| Crystal | System | Method | Remark | Segregation energy from the same sort of site in bulk Al3Sc (negative if bound) at the most stable site [eV] |
|---|---|---|---|---|
| Mo substituting for Al at the Σ3 (112)[1-10] symmetric tilt grain boundary in L12 Al3Sc | 0.61 solute atoms per nm² | r2SCAN | not checked against measurements | -0.82 |